Calculated properties

DFT-r2SCAN run on Ge1 La1 O6 Sb1 [P312, no. 149], at a temperature of 300 K finished: median free path (heat carriers) = 30 nm, median speed (heat carriers) = 3.1 km/s, median lifetime (heat carriers) = 10 ps
r2SCAN+U run on NiPO4 [Pnma] finished: calculated band gap = 0.00 eV
r2SCAN + SOC run on K2PdP2 [Cmcm] (remark: The undoped crystal's own electrons and holes change the coefficient by 10 μV/K or more up to 10¹⁸ per cm³ at 900 K, and the second set's often at heavier doping and lower temperature too. Those values hang on the gap, and on giving electrons and holes the same relaxation time. r2SCAN usually makes a gap too narrow. HSE06 gives these bands a gap of 1.77 eV) finished: undoped Seebeck coefficient with scattering by density of states (600 K) = 780 μV/K, undoped Seebeck coefficient with scattering by density of states (900 K) = 558 μV/K
r2SCAN+U run on Co3V2O8 [Cmc21] finished: mean on site force constant (Co) = 167 N/m, mean on site force constant (V) = 722 N/m, mean on site force constant (O) = 227 N/m
r2SCAN+U run on Cu2NiSiO5 [C2/m], at 300 K finished: cubic forces at classical thermal displacements percent of harmonic = 15, four phonon percent of heat carrying phonons scattering = 16, tunnelling percent of conductivity = 8
DFT-r2SCAN run on Ga4B6O15 [R3], at 600 K finished: median speed (heat carriers along the best direction) = 3.1 km/s, median lifetime (heat carriers along the best direction) = 5.8 ps
DFT-r2SCAN run on Ca3 Mo1 O6 [R-3, no. 148] finished: electronic permittivity = 4.00, ionic permittivity = 11.7, refractive index = 2.00, birefringence = 0.050, reflectance below the gap = 0.111, electronic polarisability = 16.4 Å³ per formula unit
r2SCAN+U run on F6 Ge2 Mn1 [P21/c, no. 14], at a temperature of 300 K finished: cubic forces at classical thermal displacements percent of harmonic = 23, four phonon percent of heat carrying phonons scattering = 24, tunnelling percent of conductivity = 37
HSE06 + SOC run on post-aragonite SrCO3, mobile electrons finished: Seebeck coefficient at 600 K (doping 1e+18 per cm³) = -842 μV/K, Seebeck coefficient at 600 K (doping 1e+19 per cm³) = -644 μV/K, Seebeck coefficient at 600 K (doping 1e+20 per cm³) = -446 μV/K, Seebeck coefficient at 600 K (doping 1e+21 per cm³) = -248 μV/K
r2SCAN + SOC run on Tl4O3 [P21/m] (remark: The undoped crystal's own electrons and holes change the coefficient by 10 μV/K or more up to 10¹⁹ per cm³ at 900 K, and the second set's often at heavier doping and lower temperature too. Those values hang on the gap, and on giving electrons and holes the same relaxation time. r2SCAN usually makes a gap too narrow. HSE06 gives these bands a gap of 1.19 eV) finished: undoped Seebeck coefficient (best conducting, 600 K) = -501 μV/K, undoped Seebeck coefficient (best conducting, 900 K) = -375 μV/K, undoped Seebeck coefficient (second, 600 K) = -422 μV/K, undoped Seebeck coefficient (second, 900 K) = -357 μV/K, undoped Seebeck coefficient (third, 600 K) = -368 μV/K, undoped Seebeck coefficient (third, 900 K) = -329 μV/K
DFT-r2SCAN run on O2 Sr1 Zn1 [Pnma, no. 62] finished: vibrational free energy (50 K) = 50 meV/atom, vibrational free energy (100 K) = 48 meV/atom, vibrational free energy (200 K) = 36 meV/atom, vibrational free energy (298 K) = 14 meV/atom, vibrational free energy (600 K) = -90 meV/atom, vibrational free energy (1000 K) = -286 meV/atom
r2SCAN+rVV10 run on Ag1 Ba1 La1 Se1 Te2 [Cmcm, no. 63] finished: rms displacement at 298 K (Ag, a) = 0.140 Å, rms displacement at 298 K (Ag, b) = 0.132 Å, rms displacement at 298 K (Ag, c) = 0.120 Å, rms displacement at 298 K (Ba, a) = 0.101 Å, rms displacement at 298 K (Ba, b) = 0.112 Å, rms displacement at 298 K (Ba, c) = 0.123 Å
HSE06 + SOC run on Ag3 S2 Se2 V1 [Cmm2, no. 35] finished: undoped carriers of each sign (900 K) = 3.3e+16 per cm³
r2SCAN + SOC run on Pr2Ti2O5S2 [I4/mmm], holes (remark: The undoped crystal's own electrons and holes change the coefficient by 10 μV/K or more up to 10¹⁸ per cm³ at 900 K, and the second set's often at heavier doping and lower temperature too. Those values hang on the gap, and on giving electrons and holes the same relaxation time. r2SCAN usually makes a gap too narrow. In the DFT code and without spin-orbit coupling, HSE06 gives these bands a gap of 2.05 eV) finished: Seebeck coefficient at 300 K (doping 1e+18 per cm³) = 483 μV/K, Seebeck coefficient at 300 K (doping 1e+19 per cm³) = 285 μV/K, Seebeck coefficient at 300 K (doping 1e+20 per cm³) = 104 μV/K, Seebeck coefficient at 300 K (doping 1e+21 per cm³) = 39 μV/K
HSE06 + SOC run on cubic perovskite RbHgF3 [Pm-3m], holes finished: highest power factor over relaxation time (300 K) = 35 ×10¹⁰ W/(m K² s), highest power factor over relaxation time (600 K) = 64 ×10¹⁰ W/(m K² s), highest power factor over relaxation time (900 K) = 90 ×10¹⁰ W/(m K² s)
r2SCAN + SOC run on Au2 Ba1 S4 Si1 [I222, no. 23] finished: undoped carriers of each sign (600 K) = 3.9e+14 per cm³, undoped carriers of each sign (900 K) = 2.9e+16 per cm³